{"compound": "bare w-ZnO(10-10)", "system": "ordered monolayer of the phosphonic acid C6H7O3P (R-PO(OH)2 → RPO3H* + H*, R = phenyl, H* on a surface anion), surface density 3.98 molecules per nm², 2 in each cell", "method": "BEEF-vdW on rev-vdW-DF2 geometries", "remark": "this kind of calculation missed its lab check; such changes were mostly too negative; protons moved, so the layer isn't quite the equation's product", "vacuum level shift ΔE_vac on coating, excluding band bending [eV]": -0.43}
{"compound": "clean monoclinic HfO2(-111)", "system": "ordered monolayer of the phosphonic acid C7H9O3P (R-PO(OH)2 → RPO3H* + H*, R = benzyl, H* on a surface anion), surface density 4.58 molecules per nm², 2 in each cell", "method": "BEEF-vdW on rev-vdW-DF2 geometries", "remark": "this kind of calculation missed its lab check; such changes were mostly too negative; a proton has passed between the heads, so the equation gives their average form", "vacuum level shift ΔE_vac on coating, excluding band bending [eV]": -1.10}
{"compound": "bare NiAl(110)", "system": "ordered monolayer of the thiol C11H25NS (R-SH → RS* + ½ H2, R = 11-aminoundecyl), 3.46 molecules per nm², 2 per cell", "method": "r²SCAN+rVV10 on rev-vdW-DF2 geometries", "remark": "this kind of calculation missed its lab check; such changes were mostly too negative", "change in work function after coating (Δφ) [eV]": -1.91}
{"compound": "pristine Ni(111)", "system": "ordered monolayer of the sulfonic acid C8H18O3S (R-SO3H → RSO3* + ½ H2, R = octyl), surface density 3.21 molecules per nm², 1 in each cell", "method": "rev-vdW-DF2", "remark": "this kind of calculation missed its lab check; such changes were mostly too negative", "change in work function after coating (Δφ) [eV]": 0.14}